{"compound": "Y2TaPdS6", "space_group": "P21/c", "method": "r2SCAN+rVV10", "density ρ [g cm⁻³]": 5.53, "energy above the lowest-energy combination of other phases [meV per atom]": 98, "crystal binding energy relative to isolated atoms [eV per atom]": 5.57, "N(EF) [per eV per atom]": 0.25}
{"compound": "Ni7Fe10O24", "space_group": "P3m1", "method": "DFT (r2SCAN)", "density ρ [g cm⁻³]": 5.30, "energy above the lowest-energy combination of other phases [meV per atom]": 41, "crystal binding energy relative to isolated atoms [eV per atom]": 5.04, "N(EF) [per eV per atom]": 0.18}
{"compound": "TaSbO5", "space_group": "Cc", "system": "no spin", "method": "r2SCAN+rVV10", "density ρ [g cm⁻³]": 7.82, "crystal binding energy relative to isolated atoms [eV per atom]": 5.96}
{"compound": "TiV5Ga2", "space_group": "P42/mcm", "method": "DFT (r2SCAN)", "density ρ [g cm⁻³]": 6.39, "crystal binding energy relative to isolated atoms [eV per atom]": 4.48, "N(EF) [per eV per atom]": 0.844}
{"compound": "AgTiVO5", "space_group": "P-1", "method": "DFT (r2SCAN)", "density ρ [g cm⁻³]": 4.88, "energy above the lowest-energy combination of other phases [meV per atom]": 24, "crystal binding energy relative to isolated atoms [eV per atom]": 5.69}
{"compound": "ZrWS5", "space_group": "Pmn21", "method": "r2SCAN+rVV10", "density ρ [g cm⁻³]": 5.14, "energy above the lowest-energy combination of other phases [meV per atom]": 58, "crystal binding energy relative to isolated atoms [eV per atom]": 5.41}
{"compound": "ZnSc2S4", "space_group": "Fd-3m", "method": "DFT (r2SCAN)", "density ρ [g cm⁻³]": 3.26, "energy above the lowest-energy combination of other phases [meV per atom]": 3, "crystal binding energy relative to isolated atoms [eV per atom]": 4.88}
{"compound": "La3Th4Ga3", "space_group": "P-1", "method": "DFT (r2SCAN)", "density ρ [g cm⁻³]": 8.68, "energy above the lowest-energy combination of other phases [meV per atom]": 29, "crystal binding energy relative to isolated atoms [eV per atom]": 4.79, "N(EF) [per eV per atom]": 0.91}
{"compound": "La2ZnNiS6", "space_group": "Pmc21", "method": "r2SCAN+rVV10", "density ρ [g cm⁻³]": 5.08, "energy above the lowest-energy combination of other phases [meV per atom]": 145, "crystal binding energy relative to isolated atoms [eV per atom]": 4.82, "N(EF) [per eV per atom]": 0.08}
{"compound": "SrErAgSi3", "space_group": "Fmmm", "method": "DFT (r2SCAN)", "density ρ [g cm⁻³]": 5.81, "energy above the lowest-energy combination of other phases [meV per atom]": 41, "N(EF) [per eV per atom]": 0.42}
{"compound": "SrY2NiO5", "space_group": "Immm", "method": "r2SCAN+U", "density ρ [g cm⁻³]": 5.62, "energy above the lowest-energy combination of other phases [meV per atom]": 53}
{"compound": "Zr2SnO6", "space_group": "P42/mnm", "method": "r2SCAN+rVV10", "density ρ [g cm⁻³]": 5.83, "energy above the lowest-energy combination of other phases [meV per atom]": 75, "crystal binding energy relative to isolated atoms [eV per atom]": 6.72}
{"compound": "HoTi3Sn", "space_group": "I4/mmm", "method": "DFT (r2SCAN)", "density ρ [g cm⁻³]": 6.68, "energy above the lowest-energy combination of other phases [meV per atom]": 29, "N(EF) [per eV per atom]": 0.72}
{"compound": "ZnGa2SiN4", "space_group": "I-42m", "method": "DFT (r2SCAN)", "density ρ [g cm⁻³]": 5.56, "energy above the lowest-energy combination of other phases [meV per atom]": 11, "crystal binding energy relative to isolated atoms [eV per atom]": 4.67}
{"compound": "Sc2ZrTaN5", "space_group": "C2/m", "method": "DFT (r2SCAN)", "density ρ [g cm⁻³]": 6.28, "energy above the lowest-energy combination of other phases [meV per atom]": 39, "crystal binding energy relative to isolated atoms [eV per atom]": 6.85}
{"compound": "NiAs-type VTe", "method": "r2SCAN+rVV10", "density ρ [g cm⁻³]": 6.54}
{"compound": "TaOs2", "space_group": "I41/amd", "method": "DFT (r2SCAN)", "density ρ [g cm⁻³]": 20.32, "energy above the lowest-energy combination of other phases [meV per atom]": 37, "crystal binding energy relative to isolated atoms [eV per atom]": 8.29, "N(EF) [per eV per atom]": 0.68}
{"compound": "CuSi3", "space_group": "R-3m", "method": "DFT (r2SCAN)", "density ρ [g cm⁻³]": 3.46, "energy above the lowest-energy combination of other phases [meV per atom]": 42, "crystal binding energy relative to isolated atoms [eV per atom]": 4.46, "N(EF) [per eV per atom]": 0.08}
{"compound": "EuTa2S6", "space_group": "P-1", "method": "DFT (r2SCAN)", "density ρ [g cm⁻³]": 5.63, "energy above the lowest-energy combination of other phases [meV per atom]": 54, "crystal binding energy relative to isolated atoms [eV per atom]": 5.33}
{"compound": "Ni2Si3P", "space_group": "Pn-3m", "method": "DFT (r2SCAN)", "density ρ [g cm⁻³]": 4.86, "energy above the lowest-energy combination of other phases [meV per atom]": 152, "crystal binding energy relative to isolated atoms [eV per atom]": 4.68, "N(EF) [per eV per atom]": 0.34}
{"compound": "NiFe2Se3", "space_group": "Cmme", "method": "r2SCAN+rVV10", "density ρ [g cm⁻³]": 5.66, "energy above the lowest-energy combination of other phases [meV per atom]": 24, "crystal binding energy relative to isolated atoms [eV per atom]": 4.15, "N(EF) [per eV per atom]": 0.26}
{"compound": "K3NaRu2O8", "space_group": "C2/c", "method": "DFT (r2SCAN)", "density ρ [g cm⁻³]": 3.39, "energy above the lowest-energy combination of other phases [meV per atom]": 21, "crystal binding energy relative to isolated atoms [eV per atom]": 4.25}
{"compound": "Lu2VO5", "space_group": "I-4", "method": "r2SCAN+U", "density ρ [g cm⁻³]": 8.25, "energy above the lowest-energy combination of other phases [meV per atom]": 26}
{"compound": "CaZnHf2N4", "space_group": "Pm", "method": "DFT (r2SCAN)", "density ρ [g cm⁻³]": 8.67, "energy above the lowest-energy combination of other phases [meV per atom]": 79, "crystal binding energy relative to isolated atoms [eV per atom]": 5.85}